DFT results

GaAl$_3$O$_6$ (space group R3, #146), neutral V$_{Al}$ (site 3 of 3), vs. pure elements, 70 atoms/cell / DFT-PBE / formation energy 11.73 eV
NiAl3 (space group Cmmm), neutral Ni vacancy, 48-atom cell, Ni-rich / DFT-PBEsol / formation energy 1.62 eV
L10 NiFe (space group P4/mmm, #123), neutral V$_{Ni}$, iron-rich, 32 atoms/cell / DFT-r2SCAN / formation energy 1.87 eV
PdS$_2$, neutral V$_{Pd}$ in a sheet, sulfur-rich, 24 atoms/cell / DFT-PBEsol / formation energy 1.59 eV
Nb, neutral N$_{i}$, vs. pure elements, 32 atoms/cell / MACE-MPA-0 (machine-learned potential) / formation energy -2.67 eV
Hf$_3$Zr$_3$CN$_5$ (space group P2/m, #10), neutral V$_{N}$ (site 3 of 3), vs. pure elements, 24 atoms/cell / DFT-PBEsol / formation energy 3.37 eV
NbW (space group Cmmm, #65), neutral O$_{i}$, tungsten-rich, 32 atoms/cell / DFT-PBE / formation energy -1.44 eV
CaMnSi (space group P4/nmm), neutral Ca vacancy, 24-atom cell, from the pure elements / r2SCAN+rVV10 (remark: doubtful: it includes the strain energy of another functional's geometry) / formation energy 2.35 eV
Mo$_4$Te$_3$S$_5$ (space group P1, #1), neutral Te$_{S}$ (site 5 of 5), vs. pure elements, 24 atoms/cell / optB88-vdW (remark: doubtful: it includes the strain energy of another functional's geometry) / formation energy 1.61 eV
C15 HfW2 (space group Fd-3m), neutral W vacancy, 24-atom cell, W-rich / DFT-PBEsol / formation energy 4.13 eV
HfPtSSe$_3$ (space group Pm, #6), neutral S$_{Pt}$, vs. pure elements, 24 atoms/cell / DFT-PBE (remark: doubtful: it includes the strain energy of another functional's geometry) / formation energy 2.40 eV
ZnO (space group P42/mnm), neutral H interstitial, 32-atom cell, Zn-rich / DFT-PBEsol (remark: doubtful: it includes the strain energy of another functional's geometry) / formation energy 0.47 eV
InGaS$_2$ (space group P$\bar{6}$m2, #187), neutral V$_{Ga}$, vs. pure elements, 32 atoms/cell / SevenNet-l3i5+D3(BJ) (machine-learned potential) / formation energy 2.49 eV
hexagonal La$_2$O$_3$, neutral V$_{O}$ (6-fold site), lanthanum-rich, 30 atoms/cell / LAK (remark: doubtful: it includes the strain energy of another functional's geometry) / formation energy 0.60 eV
tetragonal barium tetrafluorostannate, neutral F vacancy (next to 1 Sn), 24-atom cell, from the pure elements / SevenNet-0 (machine-learned potential) (remark: doubtful: it includes the strain energy of another functional's geometry) / formation energy 4.41 eV
Ga$_4$Al$_3$Sb$_7$ (space group Cm, #8), neutral V$_{Al}$ (site 3 of 3), vs. pure elements, 42 atoms/cell / DFT-PBE (remark: doubtful: it includes the strain energy of another functional's geometry) / formation energy 1.90 eV
NiSi3P4 (space group I-42m), neutral Ni-on-Si antisite (site 2 of 2), 32-atom cell, from the pure elements / DFT-PBEsol / formation energy 0.04 eV
Zr3GeO8 (space group I-42m), neutral O vacancy (3-fold site), 24-atom cell, from the pure elements / DFT-PBEsol (remark: doubtful: it includes the strain energy of another functional's geometry) / formation energy 6.24 eV
TaNb$_2$N$_3$ (space group P$\bar{6}$m2, #187), neutral Nb$_{Ta}$, vs. pure elements, 24 atoms/cell / DFT-PBEsol / formation energy 0.00 eV
La2RuFeSi2 (space group P-4m2), neutral Fe-on-La antisite, 24-atom cell, from the pure elements / MACE-MPA-0 (machine-learned potential) / formation energy 2.36 eV
CsBC7 (space group Amm2), neutral B vacancy, 36-atom cell, from the pure elements / DFT-PBEsol (remark: doubtful) / formation energy 6.81 eV
ZnCdGaAl$_3$O$_8$ (space group R3m, #160), neutral V$_{O}$ (next to 3 Al and 1 Zn), vs. pure elements, 28 atoms/cell / SevenNet-0 (machine-learned potential) / formation energy 6.65 eV
Li$_3$Ag (space group Fm$\bar{3}$m, #225), neutral Li$_{Ag}$, silver-rich, 32 atoms/cell / MACE-MPA-0 (machine-learned potential) / formation energy 0.92 eV
Zr$_3$Ge$_3$N$_8$ (space group R3, #146), neutral V$_{Ge}$, vs. pure elements, 28 atoms/cell / SevenNet-l3i5 (machine-learned potential) / formation energy 4.24 eV